DFT (PBEsol) predicts that GeSiCSn (Pm, No. 6) has an average DOS within approximately ±0.2 eV of the Fermi level of 0.305 states/eV per atom.

DFT (PBEsol) gives ZrTiSiGe (Pmmm, No. 47) an average DOS within approximately ±0.2 eV of the Fermi level of 0.540 states/eV per atom.

DFT (PBE) gives L12 TiCo3 (Pm-3m, No. 221) (-1% (110) biaxial strain) an average DOS within approximately ±0.2 eV of the Fermi level of 1.209 states/eV per atom, a mean Fermi speed of 2.418 10⁵ m/s and a max. atomic spin moment ms of 1.000 μB.

DFT (LDA) predicts that NiHgZn2 (P4/mmm, No. 123) has an average DOS within approximately ±0.2 eV of the Fermi level of 0.366 states/eV per atom.

DFT (LDA) gives Co2GePd2Si5 (P4mm, No. 99) (in the Co2AgPd2Si5 lattice) an average DOS within approximately ±0.2 eV of the Fermi level of 0.594 states/eV per atom.

DFT (PBE) predicts that Ba2Sn2O5S (Pmmm, No. 47) (remark: doubtful) has an average DOS within approximately ±0.2 eV of the Fermi level of 0.058 states/eV per atom.

vdW-DF predicts that WC-type tantalum nitride (uniaxial [1-100] strain of +0.8%) has an average DOS within approximately ±0.2 eV of the Fermi level of 0.032 states/eV per atom, a strain energy per atom of 1.166 meV atom⁻¹ and an applied uniaxial stress (σ > 0 for tension) of 4.179 GPa.

DFT (PBE) gives In4AlN3P2 (R3m, No. 160) an average DOS within approximately ±0.2 eV of the Fermi level of 0.074 states/eV per atom.

DFT (PBEsol) gives ordered Hf0.5Ti0.5C (P4/mmm, No. 123) an average DOS within approximately ±0.2 eV of the Fermi level of 0.148 states/eV per atom, an arithmetic mean of the Voigt and Reuss shear moduli of 186.4 GPa, a Hill Young's modulus EH of 449.6 GPa, an elastic tensor component C11 of 495.0 GPa, an elastic tensor component C12 of 159.2 GPa and an elastic tensor component C13 of 108.2 GPa.

optB88-vdW predicts that tantalum monoboride (TaB) (Fm-3m, No. 225) has an average DOS within approximately ±0.2 eV of the Fermi level of 0.185 states/eV per atom and a mean Fermi speed of 6.041 10⁵ m/s.

revTPSS gives PbHgTe2 (R-3m, No. 166) (at 1 GPa) an average DOS within approximately ±0.2 eV of the Fermi level of 0.340 states/eV per atom and a mean Fermi speed of 6.400 10⁵ m/s.

DFT (PBEsol) gives Ru5Co2MnNi2 (P4/mmm, No. 123) (in the Fe5Co2MnNi2 lattice) an average DOS within approximately ±0.2 eV of the Fermi level of 1.322 states/eV per atom, a near-EF spin polarization of -26.66 % and a max. atomic spin moment ms of 2.139 μB.